We ran DFT-PBEsol on CaZnPN in P4/nmm (on the lattice of CaNiPN) and found that its average DOS within approximately ±0.2 eV of the Fermi level is 0.184 states/eV per atom.
We ran DFT-PBEsol on Rb₂AuCl in Fm3̄m and found that its bulk modulus B_0 is 17 GPa.
When Sr2Ca2SbBiO in I4mm (-1% uniaxial strain along [001]) is calculated with DFT-PBEsol (remark: without LO-TO splitting), the highest Γ-point phonon frequency is 290 1/cm.
Measurements on CsN3 (I4/mcm) find a highest zone-centre phonon of 2022 cm⁻¹ (azide antisymmetric stretch (nu3), infrared active). When CsN3 in R-3m is calculated with HSEsol (remark: without LO-TO splitting), the highest Γ-point phonon frequency is 2255 1/cm.